- orthorhombic indium palladium antimonide InPd4Sb3 in Imm2, (010) face, thickness t = 5.6 Å: DFT (r2SCAN) average nearest-neighbor distance ⟨dNN⟩ 2.642 Å, film thickness t from the outermost nuclear positions 5.118 Å, shortest interatomic contact 2.601 Å
- WMo3Se3Te5 in P1, neutral Mo-on-Te antisite (site 2 of 5), 24-atom cell, from the pure elements: rVV10 (remark: doubtful: it relaxed to a cell whose proportions differ from the given one's by over 8%) E_f 4.05 eV
- intermetallic CaCu9Cd2, slab cut parallel to the (100) plane, ≈8 Å thick, Cd → Zn substitution at the outermost Cd sites: DFT (r2SCAN) (remark: doubtful) density of states within about 0.2 eV of the Fermi energy 0.317 states/eV per atom
- BeZn3Se4 in P-43m: DFT (PBEsol) Voigt–Reuss–Hill shear modulus 33.24 GPa, polycrystalline Young's modulus (Hill) 85.83 GPa, C11 97.28 GPa, C12 54.01 GPa, C44 44.34 GPa, isotropic Poisson ratio (VRH) 0.291
- rhombohedral As4 Co1 Rh3 S4 in R3: hybrid DFT (HSE06) median of the optical transition energies 4.491 eV, ΔE_mix vs. P213 RhAsS and P213 CoAsS 9.514 meV/atom
- tetragonal strontium cobalt carbide SrCo2C2 in I4/mmm: mBEEF density of states within about 0.4 eV of the Fermi energy 0.275 states/eV per atom
- tetragonal intermetallic MnNi2Zn in P4/mmm, neutral Ni vacancy defect (Vac_Ni), 32-atom simulation cell, with respect to the elemental phases: DFT (PBEsol) (remark: doubtful: it relaxed to a cell whose proportions differ from the given one's by over 8%) E_f 1.57 eV
- Co, slab cut parallel to the (0001) plane, around 15 Å in thickness: DFT (r2SCAN) work function 4.55 eV
- orthorhombic intermetallic Co3Ni in Pmmn, (100) face, thickness t = 6.0 Å: mBEEF magnetization M 1.55 μB/atom
- trigonal ordered Cd0.625Hg0.375S in P3m1, substitutional I impurity at the S site (I_S) (site 3 of 8), 1 out of 24: DFT (r2SCAN) substitutional energy 0.61 eV
- orthorhombic intermetallic La3Pd in Cmcm: hybrid DFT (HSE06) density of states within about 0.4 eV of the Fermi energy 1.091 states/eV per atom
- SrRh2As2 in I4/mmm, (100) surface, 6.0 Å film: DFT (r2SCAN) average nearest-neighbor distance ⟨dNN⟩ 2.570 Å, film thickness t from the outermost nuclear positions 4.344 Å, shortest interatomic contact 2.335 Å
- tetragonal F2 O1 Pb2 in P4_2/nmc, (100) face, thickness t = 8.2 Å: DFT (PBEsol) electron affinity (EA) 2.94 eV
- MgPb4S5 in C2/m, Al substituting for Pb (site 1 of 2), 1 in 12: PET-OMAD-S (machine-learned potential) substitutional energy -0.58 eV
- ScAgP2O7 in C2, Si substituting for P, 1 in 6: DFT (PBEsol) cell spin magnetic moment 1 Bohr magnetons, highest spin magnetic moment among all atomic sites 0.218 Bohr magnetons
- tetragonal Br2 Cl4 Cs2 Ir1 in I4/mmm, (100) face, thickness t = 11.1 Å: DFT (PBEsol) magnetization M 0.11 μB/atom